PBEsol+DMFT run on tetragonal O4 Rb3 Rh1 (#139), -1% uniaxial strain along [100] finished: largest instantaneous moment of a d shell = 1.452 μB